First-principles data

Ag2SeSrTe (P3m1, No. 156), neutral selenium antisite on the silver site (Se_{Ag}) (next to 3 Ag, 3 Se and 1 Te), 30-atom cell / TPSSh (remark: doubtful) / net spin moment of the cell 0.001 μB / largest spin moment on one atom 0.005 μB
Cd2Mg2S3Se (Cm, No. 8), neutral missing magnesium atom (V_{Mg}) (next to 4 S), 32-atom cell / PBEsol (remark: doubtful: the moment doesn't fit the electron count, so bands are partly filled on this k-mesh) / net spin moment of the cell 1.036 μB / largest spin moment on one atom 0.241 μB
CuIn4AlO8 (F-43m), neutral O vacancy (next to 1 Al), 28-atom cell / HSE06 / net spin moment of the cell 0.000 μB / largest spin moment on one atom 0.000 μB
Cl6LiOs (C2/m, No. 12), neutral chlorine antisite on the lithium site (Cl_{Li}), 32-atom cell / r2SCAN / net spin moment of the cell 0.000 μB / largest spin moment on one atom 1.710 μB
Ca2CdO3 (P-3m1, No. 164), nitrogen-for-oxygen substitution (N_{O}) (next to 3 Ca and 3 Cd), 1 in 12 / r2SCAN / net spin moment of the cell 0.999 μB
BC4CuN4 (P-43m, No. 215), gallium-for-copper substitution (Ga_{Cu}), 1 in 4 / r²SCAN+D4 / net spin moment of the cell 2 μB / largest spin moment on one atom 0.089 μB
Bi2MnTe4 (P-1, No. 2), tin-for-bismuth substitution (Sn_{Bi}) (6-fold site), 1 in 8 / r2SCAN (remark: not the ground state) / net spin moment of the cell 19 μB / largest spin moment on one atom 4.523 μB
HfO4Ti (Pnc2, No. 30), neutral missing hafnium atom (V_{Hf}), 24-atom cell / PBEsol (remark: doubtful) / net spin moment of the cell 4 μB / largest spin moment on one atom 0.580 μB